When K₂TlNiF₆ (R3̄, rhombohedral) is calculated with r2SCAN+U, the number of 3p electrons per potassium atom in filled states is 6.0, the centroid of the occupied K 3p PDOS (E_VBM = 0) is -12.15 eV, the number of 6s electrons per thallium atom in filled states is 1.2, the centroid of the occupied Tl 6s PDOS (E_VBM = 0) is -3.79 eV, the number of 6p electrons per thallium atom in filled states is 0.5 and the centroid of the occupied Tl 6p PDOS (E_VBM = 0) is -4.45 eV.
We ran r2SCAN meta-GGA on Sc7Rh2Se2 (Imm2) and found that its imaginary part of the dielectric constant due to interband transitions at 3 eV is 11 and its imaginary part of the dielectric constant due to interband transitions at 5 eV is 7.5.
When Pd4PtBi (C2/m) is calculated with r2SCAN meta-GGA, the Pd 4d projected DOS at the Fermi level (states/eV per Pd atom) is 0.43, the Pt 5d projected DOS at the Fermi level (states/eV per Pt atom) is 0.73, the Bi 6s projected DOS at the Fermi level (states/eV per Bi atom) is 0.052 and the Bi 6p projected DOS at the Fermi level (states/eV per Bi atom) is 0.31.
We ran r2SCAN+U on CrAmO₃ (Pnma, orthorhombic) and found that its magnetization M is 1.2 μB/atom.
We ran r2SCAN meta-GGA on Ca2PaNpO8 (P2/m) and found that its cell volume per atom is 13 Å^3/atom.
We ran HSE06 hybrid DFT on C26H32N2O8 (P-1) and found that its theoretical lowest direct bandgap is 4.25 eV and its theoretical SOC-corrected band gap is 4.25 eV.
We ran r2SCAN+U on Tl₂CoF₄ (C2/m, monoclinic) and found that its hole effective mass along b is 8.8 m₀, its effective hole mass 22° away from the [101] direction is 26 m₀ and its effective hole mass 8° away from the [101̄] direction is 41 m₀.
We ran r2SCAN+rVV10 on Tl₂AgGeCl₅ (Cmc2₁, orthorhombic) and found that its centroid of the occupied Ge 4s PDOS (E_VBM = 0) is -5.94 eV, its number of 4p electrons per germanium atom in filled states is 1.5, its number of 3p electrons per chlorine atom in filled states is 5.4 and its centroid of the occupied Cl 3p PDOS (E_VBM = 0) is -2.63 eV.
When SrAuIn (Pnma, orthorhombic) is calculated with r2SCAN meta-GGA, the resistivity–mean free path product along the worst axis is 36.2 ×10⁻¹⁶ Ω m².
When BaB₂Se₆ (Cmce, orthorhombic) is calculated with r2SCAN meta-GGA, the compression modulus is 25 GPa.
We ran r2SCAN+rVV10 on Ba10Sb4O3 (I4/mmm) and found that its compression modulus is 42 GPa.
When ScSbO4 (P21/c) is calculated with r2SCAN + SOC, the valence-band spin splitting Δ_v is 0.00 meV, the coefficient α of the SOC-induced valence-band spin splitting is 0.00 eV Å, the conduction-band spin splitting is 0.00 meV and the spin-splitting coefficient α for conduction electrons is 0.00 eV Å.